Calculated properties

Formula, System, Functional, Remark, Result
bare α-Al2O3(0001), "Al atom (bonded to 3 C, and to O and Al of the surface) of intact adsorbed AlEt3, coverage 0.73 per nm²", HSE06 ΔSCF on r2SCAN+rVV10 geometries, "its lab check passed, but had no case like this; at best metastable, as a reacted form is lower", Al 2p3/2 relative binding energy (substrate line set to zero) -0.26 eV
clean NiAl(110) surface, "surface Al atom (bonded to 6 Ni and 3 Al, and to N of the adsorbate; 0.2 Å above the adsorbate-free surface's top heavy atom) beside intact adsorbed SiH3(NEt2), at a coverage of 1.08/nm²", PBEsol ΔSCF on r2SCAN+rVV10 geometries, "its lab check passed, but had no case like this", Al 2p3/2 relative binding energy (substrate line set to zero) 0.44 eV
clean RuAl(110) surface, "surface Al atom (bonded to 6 Ru and 3 Al, and to O of the adsorbate; level with the adsorbate-free surface's top heavy atom) beside intact adsorbed OH, at a coverage of 1.00/nm²", RPBE ΔSCF on r2SCAN+rVV10 geometries, "its lab check passed, but had no case like this", Al 2p3/2 relative binding energy (substrate line set to zero) 0.68 eV
AlN(101̄0) with one NH₂ adsorbed at each top-layer Al site and one H at each top-layer N site, "Al atom (in C2H6Al; bonded to 2 C, and to 2 N of the surface) of the adsorbed product of the step N-H* + AlMe3 → N-AlMe2* + CH4, at a coverage of 1.08/nm²", r2SCAN ΔSCF on r2SCAN+rVV10 geometries, "its lab check passed, but had no case like this; the product may have lower forms", Al 2p3/2 relative binding energy (substrate line set to zero) -0.24 eV; ΔBE_initial(Al 2p3/2) vs. substrate peak -0.55 eV; Al 2p3/2 core-level shift from the substrate line (final-state part only) 0.31 eV
α-cristobalite SiO2(101) with 4.9 single silanols per nm², "Al atom (in CH4AlO; bonded to O and C, and to 2 O of the surface) of the adsorbed product of the step O-AlMe2* + H2O → O-AlMe(OH)* + CH4 (earlier: AlMe3 monomer binds at O-H and loses Me as CH4), coverage 0.61 per nm²", PBEsol ΔSCF on r2SCAN+rVV10 geometries, not checked against measurements; the product may have lower forms, Al 2p3/2 XPS binding energy relative to that of Al with 3 C neighbours in trimethylaluminium vapour 0.19 eV